alpha-Al₂O₃, pair made of Ge at the Al position and Zn at the Al position, energetically preferred configuration in each charge state / r2SCAN (remark: the pair may not be bound; not checked against measurements) / P_min (q = -2, E_F at VBM), lowest principal value of the elastic dipole tensor P_ij (P > 0 for expansion): 11.1 eV / middle principal elastic dipole moment at charge -2, Fermi level at VBM (sign convention: positive expands the crystal): 37.0 eV / highest principal component of the elastic dipole tensor, P_max (charge state -2, Fermi level at the valence band maximum, positive for expansion of the host): 41.3 eV
β-Si₃N₄, pair made of C at the Si position and Mg at the Si position, energetically preferred configuration in each charge state / HSE06 (remark: the supercell may bias an open shell's anisotropy; not checked against measurements) / P_min (q = -1, E_F at VBM), lowest principal value of the elastic dipole tensor P_ij (P > 0 for expansion): -1.0 eV / middle principal elastic dipole moment at charge -1, Fermi level at VBM (sign convention: positive expands the crystal): 2.0 eV / highest principal component of the elastic dipole tensor, P_max (charge state -1, Fermi level at the valence band maximum, positive for expansion of the host): 21.5 eV
rutile GeO₂ (P4₂/mnm), interstitial W, in the energetically most favorable arrangement on its migration route / PBEsol (remark: a rival form or path lies close; the supercell may bias an open shell's anisotropy; not checked against measurements) / P_min (q = +3, E_F at VBM), lowest principal value of the elastic dipole tensor P_ij (P > 0 for expansion): 37.1 eV / middle principal elastic dipole moment at charge +3, Fermi level at VBM (sign convention: positive expands the crystal): 45.7 eV / highest principal component of the elastic dipole tensor, P_max (charge state +3, Fermi level at the valence band maximum, positive for expansion of the host): 54.6 eV
bixbyite In2O3 (Ia-3), Sn on In's site next to interstitial F, in its lowest form at each charge / r2SCAN (remark: not checked against measurements) / lowest eigenvalue of the elastic dipole tensor in charge state 0 (positive for lattice expansion): 0.6 eV / P_2 (q = 0), elastic dipole tensor eigenvalue with P_1 ≤ P_2 ≤ P_3 (positive for expansion): 5.2 eV / largest principal value of the elastic dipole tensor in charge state 0 (positive for lattice expansion): 6.7 eV
diamond cubic Si (Fd-3m), S on Si's site next to S on Si's site, in its lowest form at each charge / r2SCAN / P_min (q = +2, E_F at VBM), lowest principal value of the elastic dipole tensor P_ij (P > 0 for expansion): -5.6 eV / middle principal elastic dipole moment at charge +2, Fermi level at VBM (sign convention: positive expands the crystal): -5.6 eV / highest principal component of the elastic dipole tensor, P_max (charge state +2, Fermi level at the valence band maximum, positive for expansion of the host): 13.6 eV
cubic Sc2O3 (Ia-3), Mg on Sc's site next to interstitial H, in its lowest form at each charge / HSE06 (remark: not checked against measurements) / lowest eigenvalue of the elastic dipole tensor in charge state 0 (positive for lattice expansion): -2.9 eV / P_2 (q = 0), elastic dipole tensor eigenvalue with P_1 ≤ P_2 ≤ P_3 (positive for expansion): 0.5 eV / largest principal value of the elastic dipole tensor in charge state 0 (positive for lattice expansion): 2.6 eV
wurtzite AlN (P63mc), Zn on Al's site next to a vacancy of Al, in its lowest form at each charge / r2SCAN (remark: the spin is unsure; not checked against measurements) / lowest eigenvalue of the elastic dipole tensor in charge state 0 (positive for lattice expansion): 10.2 eV / P_2 (q = 0), elastic dipole tensor eigenvalue with P_1 ≤ P_2 ≤ P_3 (positive for expansion): 12.1 eV / largest principal value of the elastic dipole tensor in charge state 0 (positive for lattice expansion): 12.7 eV
MgO (Fm-3m), interstitial Pd, in the lowest form on its migration path / r2SCAN (remark: not checked against measurements) / P_min (q = +2, E_F at VBM), lowest principal value of the elastic dipole tensor P_ij (P > 0 for expansion): 13.3 eV / middle principal elastic dipole moment at charge +2, Fermi level at VBM (sign convention: positive expands the crystal): 40.3 eV / highest principal component of the elastic dipole tensor, P_max (charge state +2, Fermi level at the valence band maximum, positive for expansion of the host): 44.0 eV